Simulation summary

We ran r2SCAN+U on nickel orthogermanate (Ni2GeO4) (Fd-3m, No. 227) and found that its magnetization allowing for noncollinear spins is 0.00 T and its energy of the FM state above the lowest magnetic order (collinear or noncollinear) is 4 meV per magnetic atom.